Simulation summary

r2SCAN+rVV10 run on F₁₂Hg₃O₂Sb₂ (R3̄m) finished: density = 5.44 g/cm³, energy above competing phases = 10 meV/atom, cohesive energy = 3.24 eV/atom
r2SCAN run on Ca₂LiSi₃ (Fmmm) finished: density = 2.23 g/cm³, energy above competing phases = 28 meV/atom, cohesive energy = 3.78 eV/atom, states at Fermi level = 0.20 per eV per atom
r2SCAN run on N₂Pt₂Ti₃ (R3̄m) finished: density = 10.93 g/cm³, cohesive energy = 6.40 eV/atom, states at Fermi level = 0.611 per eV per atom
r2SCAN+U run on Y18MnMo5O36 (P-3) finished: density = 5.28 g/cm³, energy above competing phases = 5 meV/atom
r2SCAN+rVV10 run on Ag₂MgSe₄Si (I4̄) finished: density = 4.90 g/cm³, energy above competing phases = 33 meV/atom, cohesive energy = 3.57 eV/atom
r2SCAN run on Hg₂Ti (P6₃/mmc) finished: density = 12.10 g/cm³, energy above competing phases = 128 meV/atom, cohesive energy = 1.82 eV/atom, states at Fermi level = 0.68 per eV per atom
r2SCAN+rVV10 run on FMgO₄SiY (C2/c) finished: density = 4.20 g/cm³, energy above competing phases = -2 meV/atom, cohesive energy = 6.48 eV/atom
r2SCAN run on AlLiS₂ (I4̄2d) finished: density = 2.06 g/cm³, cohesive energy = 4.24 eV/atom
r2SCAN run on Al₂Zr (Cmmm) finished: density = 4.47 g/cm³, energy above competing phases = 50 meV/atom, states at Fermi level = 0.29 per eV per atom; vs measured: Al2Zr (C14, MgZn2 type Laves phase, P63/mmc): density 4.56 g/cm³ (calculated from X-ray cell)
r2SCAN+rVV10 run on Co₂TaTe₂ (Pnma) finished: density = 9.41 g/cm³, cohesive energy = 4.92 eV/atom, states at Fermi level = 0.424 per eV per atom
r2SCAN+rVV10 run on Mg7Zn2As2Te6 (P-4m2) finished: density = 4.06 g/cm³, energy above competing phases = 56 meV/atom, cohesive energy = 2.99 eV/atom
r2SCAN run on Pd8S (R-3m) finished: density = 10.28 g/cm³, energy above competing phases = 82 meV/atom, cohesive energy = 4.00 eV/atom, states at Fermi level = 1.01 per eV per atom
r2SCAN run on BaZnS2 (P3121) finished: density = 4.09 g/cm³, energy above competing phases = 52 meV/atom, cohesive energy = 4.02 eV/atom
r2SCAN run on IrO (P4₂/mmc) finished: density = 15.07 g/cm³, cohesive energy = 5.28 eV/atom, states at Fermi level = 0.393 per eV per atom
r2SCAN+rVV10 run on PdSTe (P3m1) finished: density = 7.22 g/cm³, energy above competing phases = 53 meV/atom, cohesive energy = 3.61 eV/atom, states at Fermi level = 0.38 per eV per atom
r2SCAN run on La7RhTi7NbSb8O48 (P3) finished: density = 5.57 g/cm³, energy above competing phases = 49 meV/atom, cohesive energy = 5.86 eV/atom
r2SCAN run on body-centered cubic Na, NM calculation finished: density = 1.01 g/cm³, cohesive energy = 1.08 eV/atom, states at Fermi level = 0.448 per eV per atom; vs measured: Na (Im-3m): density 970 kg/m³ (at STP); Na (bcc, Im-3m): cohesive energy 108 kJ/mol (0 K)
r2SCAN run on kotoite-type B₂Cd₃O₆ finished: density = 5.82 g/cm³, energy above competing phases = -11 meV/atom, cohesive energy = 4.89 eV/atom
r2SCAN run on MgMo3B8 (Fmmm) finished: density = 6.32 g/cm³, cohesive energy = 6.01 eV/atom, states at Fermi level = 0.347 per eV per atom
r2SCAN run on C₄NbTaTi₂ (R3̄m) finished: density = 8.12 g/cm³, energy above competing phases = 9 meV/atom, cohesive energy = 7.64 eV/atom, states at Fermi level = 0.29 per eV per atom
r2SCAN run on BaBiBrI₂Sr₂ (P4/mmm) finished: density = 4.54 g/cm³, energy above competing phases = 69 meV/atom, cohesive energy = 3.47 eV/atom
r2SCAN run on Mo₁₅N₁₆ (Cm) finished: density = 8.71 g/cm³, cohesive energy = 5.70 eV/atom, states at Fermi level = 0.31 per eV per atom
rev-vdW-DF2 run on CaZnPbAs2 (R-3m) finished: density = 6.18 g/cm³, energy above competing phases = 1 meV/atom
r2SCAN run on Ge₂IrY₃ (Pnma) finished: density = 7.21 g/cm³, energy above competing phases = 16 meV/atom, cohesive energy = 5.52 eV/atom, states at Fermi level = 0.41 per eV per atom
PBEsol run on BCo₁₀Ni₂P₁₁ (Pm) finished: density = 6.72 g/cm³, energy above competing phases = 45 meV/atom, states at Fermi level = 0.46 per eV per atom
r2SCAN run on B₄₈Li₉Na₂Ti₁₉W (R3m) finished: density = 3.57 g/cm³, energy above competing phases = 2 meV/atom, cohesive energy = 6.07 eV/atom, states at Fermi level = 0.13 per eV per atom
r2SCAN run on C₂In₂Ta₃ (P6₃/mmc) finished: density = 12.16 g/cm³, cohesive energy = 6.74 eV/atom, states at Fermi level = 0.29 per eV per atom
r2SCAN run on LuPdSc (P6̄2m) finished: density = 8.22 g/cm³, energy above competing phases = 27 meV/atom, cohesive energy = 4.80 eV/atom, states at Fermi level = 1.13 per eV per atom
r2SCAN run on Cu₁₆Nb₁₂O₄₈Ta₃W (C2) finished: density = 5.48 g/cm³, energy above competing phases = 51 meV/atom, cohesive energy = 5.98 eV/atom
r2SCAN run on Cu11Au7Si2 (P1) finished: density = 12.82 g/cm³, energy above competing phases = 39 meV/atom, cohesive energy = 3.83 eV/atom, states at Fermi level = 0.31 per eV per atom
r2SCAN run on CsCuTe (R3̄) finished: density = 4.76 g/cm³, energy above competing phases = 49 meV/atom, cohesive energy = 2.98 eV/atom
r2SCAN+rVV10 run on K₂Mo₆S₃Se₃ (P3̄) finished: density = 5.41 g/cm³, energy above competing phases = 2 meV/atom, cohesive energy = 4.82 eV/atom